| crystal | space group | system | theory | remark | result |
|---|---|---|---|---|---|
| As3 Ca2 Rh4 Ti1 | P-4m2, no. 115 | point defect Sb_As (4-fold site), substitution level 1/9 | GGA-PBEsol | - | substitution energy 0.38 eV |
| NbMoSe3Te | Pmn21 | sheet, 1 layer | HISS | - | calculated E_g 0.00 eV |
| N6 Zn1 | P1, no. 1 | point defect Ag_i[0], supercell of 28 atoms | M06-SX | - | calculated maximum bandgap in the neighbourhood of the Fermi energy 1.937 eV; calculated ε(lowest unoccupied) − ε(highest occupied) 1.559 eV; net μ_spin per cell 1 μ_B; highest spin moment of any atom 0.196 μ_B |
| GaAl2P3 | P3m1 | neutral P vacancy (next to 3 Al and 1 Ga), 24-atom cell | HSE06+D3(BJ) | - | calculated ε(lowest unoccupied) − ε(highest occupied) 0.000 eV |
| YGaF6 | Fm-3m | - | HSE | - | calculated maximum bandgap in the neighbourhood of the Fermi energy 8.996 eV; calculated ε(lowest unoccupied) − ε(highest occupied) 8.996 eV |
| Hg2 Mg4 S1 Se5 | Cm, no. 8 | - | LDA | doubtful: it includes the strain energy of another functional's geometry | formation energy per atom -0.93 eV/atom |
| WHf2S6 | P-31m | - | PET-OMat-S (machine-learned potential) | - | volume per atom 20.5 Å³/atom |
| double perovskite Ca2NiWO6 | - | - | GGA-PBEsol | - | magnetization M 0.20 Bohr magnetons per atom |
| silver astatide (AgAt) | F-43m, no. 216 | (110) face, 9.4 Å slab | HISS | - | calculated direct band gap 2.525 eV |
| Al5 In1 | P4/mmm, no. 123 | (110) face, 6.3 Å slab | HSE | doubtful: it includes the strain energy of another functional's geometry | E_surf 0.72 J/m^2 |
| Ni3 Sc2 Zn1 | P63/mmc, no. 194 | (10-10) face, 4.3 Å slab | r²SCAN+rVV10 | - | workfunction 3.58 eV |
| Bi1 Co1 Zr3 | P21/m, no. 11 | - | GGA-PBEsol | - | formation energy per atom -0.39 eV/atom |